With r²SCAN+U, we obtain for Ba2 Ir1 Ni1 O6 in Fm-3m, cubic an electron effective mass of 3.00 m_e. With DFT-r2SCAN, we obtain for CmTaO4 in P2/c, monoclinic a minimum Ta–O interatomic distance of 1.87 Å and a minimum Cm–O interatomic distance of 2.36 Å. With DFT-r2SCAN, we obtain for Al11 Ru1 Y1 in C2/m, monoclinic an Y 4d electron count per atom (filled states) of 2.2, an EF-referenced center of mass of the occupied Y 4d partial DOS of -2.63 eV, a Ru 4d electron count per atom (filled states) of 7.7, an EF-referenced center of mass of the occupied Ru 4d partial DOS of -3.05 eV, an Al 3p electron count per atom (filled states) of 2.1 and an EF-referenced center of mass of the occupied Al 3p partial DOS of -4.41 eV. With r²SCAN+SOC, we obtain for Ga1 H2 P1 S4 in P1, triclinic a valence-band spin-splitting energy of 28 meV and a conduction band spin-splitting energy of 4 meV. With r²SCAN+rVV10, we obtain for NH4PO2N2H4 in P21/c a minimum N–H interatomic distance of 1.02 Å and a minimum P–O interatomic distance of 1.51 Å. With r²SCAN+U, we obtain for Mo1 O7 P2 in C2/c, monoclinic a total magnetic moment per atom of 0.2 μ_B/atom. With DFT-r2SCAN, we obtain for Ni1 Pt1 Zn1 in Amm2, orthorhombic an atomic volume of 13 Å^3/atom. Calculations on Pd5 Rh1 Sc6 in Cmmm, orthorhombic with DFT-r2SCAN yield a PDOS(EF) of scandium 3d orbitals per eV per atom of Sc of 0.61, a PDOS(EF) of rhodium 4d orbitals per eV per atom of Rh of 0.35 and a PDOS(EF) of palladium 4d orbitals per eV per atom of Pd of 0.20.